Simulation summary

Q: What does dielectric-dependent range-separated hybrid r²SCAN give for freestanding monolayer h-BN with Zr substituted at the B site?
A: The most stable charge with Fermi level in mid gap is 0.00 e, the highest stable charge is 1 e and the lowest stable charge is -1 e.

Task: estimate the r²SCAN+rVV10 result for Al_Ge point defect in unsupported puckered 2D GeS.
Answer: most stable charge with Fermi level in mid gap 0.00 e

Q: What does rev-vdW-DF2 give for an adsorbed chlorine atom on freestanding single-layer WS2 (2H phase) under a biaxial tensile strain of 4%?
A: The most stable charge with Fermi level in mid gap is 0.00 e.

Task: estimate the rev-vdW-DF2 result for Al_ad on free-standing ML β-As.
Answer: most stable charge with Fermi level in mid gap 0.00 e